DFT results

ZrP2Se6 (P4_2/m, no. 84) by r2SCAN with spin–orbit coupling -> valence-band spin-splitting energy 0.00 meV, linear-in-k valence-band spin-splitting parameter 0.00 eV Å, conduction band spin-splitting energy 0.00 meV, spin-splitting parameter α of the conduction band 0.00 eV Å
CoSrAs2O7 (P2_1/c, no. 14) by r2SCAN+U -> electron effective mass at 13° from c* 0.46 mₑ, effective mass of electrons at an angle of 13° to the crystallographic a axis 0.52 mₑ, effective mass of electrons along the crystallographic b axis 0.56 mₑ
IrMgY4 (F-43m, no. 216) by DFT (r2SCAN) -> plasma frequency ωp 1.39 eV, Fermi-surface rms average of vF 1.35 ×10⁵ m/s, product of resistivity and mean free path 38.0 ×10⁻¹⁶ Ω m²
Y6IrSb2 (P-62m) by r2SCAN+rVV10 -> average QTAIM charge of Y 1.34 e, average QTAIM charge of Ir -3.58 e, average QTAIM charge of Sb -2.21 e
AlNbTi2C (P4/mmm, no. 123) by DFT (r2SCAN) -> nearest-neighbour Ti–C distance 2.05 angstrom, nearest-neighbour Nb–C distance 2.20 angstrom, nearest-neighbour Nb–Al distance 2.90 angstrom
Zn3Au2Pd (P4/mmm, no. 123) by DFT (r2SCAN) -> absorptive part of the interband relative permittivity at 0.5 eV 66, absorptive part of the interband relative permittivity at 0.75 eV 42, absorptive part of the interband relative permittivity at 1 eV 17, absorptive part of the interband relative permittivity at 1.25 eV 8.4, absorptive part of the interband relative permittivity at 1.5 eV 4.7, absorptive part of the interband relative permittivity at 2 eV 2.3
Y2Te5O13 (P-1, no. 2) by r2SCAN+rVV10 -> in-plane me* 1.5 mₑ, density of states effective mass for electrons 1.4 mₑ, Nc at 300 K 4e+19 cm^-3, energy separation to the next conduction band 0.16 eV, effective mass of holes 2.6 mₑ, hole mass mh along the layers 3.2 mₑ
SnPd4Sb12 (Im-3, no. 204) by r2SCAN+rVV10 -> bare conduction-electron plasma energy Ep 3.83 eV, lowest plasmon energy 15.51 eV, −ε′/ε″ (633 nm) 0.08, fraction of incident sunlight absorbed by an opaque specimen 35 %, fraction of daylight transmitted by a 10-nm-thick film 16 %, interband ε2 averaged over 800–2500 nm 54
PaEr2Rb2Te6 (C2/m, no. 12) by r2SCAN+rVV10 -> electron effective mass m* 2.60 mₑ
Ga12PdNd2 (P4/nbm, no. 125) by DFT (r2SCAN) -> elastic shear modulus 46.3 GPa, modulus of elasticity 116 GPa, Poisson ratio 0.26, D_calc 7.17 g/cm³, modulus of hydrostatic compression 78.8 GPa, elastic anisotropy (universal index) 0.19
YCu4As2 (P42/mnm) by DFT (r2SCAN) -> bare conduction-electron plasma energy Ep 4.14 eV, minimum principal-axis bare plasma energy ħω_p,min 3.94 eV, lowest plasmon energy 16.42 eV, fraction of incident sunlight absorbed by an opaque specimen 50 %, fraction of daylight transmitted by a 10-nm-thick film 22 %, spectral extent of optical hyperbolicity 0.00 eV
UBaLiN3 (P2_1/m, no. 11) by DFT (r2SCAN) -> nearest-neighbour Li–N distance 1.94 angstrom, nearest-neighbour U–N distance 1.98 angstrom, nearest-neighbour Ba–N distance 2.75 angstrom
Al2FeMn (P4/mmm, no. 123) by DFT (r2SCAN) (remark: metallic, and in good metals electrons carry most of the heat) -> Pugh's ratio B/G 1.56, longitudinal wave velocity 6.58 km/s, transverse elastic wave velocity vt 3.87 km/s, mean sound velocity vm 4.29 km/s, TD 538 K, minimum lattice thermal conductivity κ_min 1.4 W/(m·K)
Ga2Ca3P4 (Pnnm, no. 58) by r2SCAN with spin–orbit coupling -> valence-band spin-splitting energy 0.00 meV, linear-in-k valence-band spin-splitting parameter 0.00 eV Å, conduction band spin-splitting energy 0.00 meV, spin-splitting parameter α of the conduction band 0.00 eV Å
CaNiCuGa (R3m) by DFT (r2SCAN) -> nearest-neighbour Ni–Ga distance 2.40 angstrom, nearest-neighbour Cu–Ga distance 2.44 angstrom, nearest-neighbour Ca–Ni distance 2.78 angstrom
Al10Si2O19 (Cmc2_1, no. 36) by DFT (r2SCAN) -> effective hole mass along the crystallographic c axis 4.3 mₑ, a-axis hole effective mass 8.3 mₑ
AuCs3Se2 (R-3c, no. 167) by r2SCAN+rVV10 shifted to the HSE06 gap -> RI (long-wavelength limit) 1.98, high-frequency dielectric constant ε∞ 3.92, refractive index at a wavelength of 589 nm 2.08, optical birefringence (λ → ∞) 0.272, birefringence at 589 nm 0.340, constringence 13
Ga3ZnLa3Ge2 (P-62m, no. 189) by DFT (r2SCAN) -> D(EF) 0.27 per eV per atom
Au2Se6As2F12 (P-1, no. 2) by r2SCAN+rVV10 -> number of electrons in occupied 4p states per Se atom 3.7, centre of gravity of the occupied Se 4p states with respect to the top of the valence band -3.41 eV, number of electrons in occupied 2p states per F atom 5.6, centre of gravity of the occupied F 2p states with respect to the top of the valence band -4.64 eV
Hf3TeCl7 (Cm, no. 8) by hybrid DFT (HSE06) -> calculated Eg (direct) 1.02 eV, calculated energy gap including spin-orbit interaction 0.99 eV
Mn4Be3Si3O12Te (P-43n, no. 218) by r2SCAN+U -> number of electrons in occupied 3d states per Mn atom 5.2, centre of gravity of the occupied Mn 3d states with respect to the top of the valence band -2.45 eV, number of electrons in occupied 3p states per Si atom 0.9, centre of gravity of the occupied Si 3p states with respect to the top of the valence band -5.43 eV, number of electrons in occupied 2p states per O atom 5.2, centre of gravity of the occupied O 2p states with respect to the top of the valence band -3.97 eV
CoYC2 (Cmcm, no. 63) by DFT (r2SCAN) -> volume per atom 11.5 Å^3/atom
RbAmO5C (P6_3/mmc, no. 194) by DFT (r2SCAN) -> number of electrons in occupied 2p states per C atom 1.4, centre of gravity of the occupied C 2p states with respect to the top of the valence band -7.97 eV, number of electrons in occupied 2p states per O atom 4.5, centre of gravity of the occupied O 2p states with respect to the top of the valence band -4.89 eV
Au3SrSi (I4mm, no. 107) by DFT (r2SCAN) -> nearest-neighbour Au–Si distance 2.40 angstrom, nearest-neighbour Sr–Au distance 3.35 angstrom